Calculated properties

Formula  System  Functional  Remark  d_min(C–Ir), adsorbate C to surface Ir [Å]  d_min(O–Ir), adsorbate O to surface Ir [Å]  C-H bond length of the adsorbed species [Å]  C-C bond length of the adsorbed species [Å]  C-O bond length of the adsorbed species [Å]  O-H bond length of the adsorbed species [Å]
CH2CH2OH(ads) on CO-precovered Ir(111) with a CO areal density of 7.8 × 10^14 cm⁻²  cell cross-section 1.03 nm^2  rev-vdW-DF2  the layer rearranges into a higher form than its reference, and a lower one may exist  2.14  2.26  1.10  1.50  1.46  0.98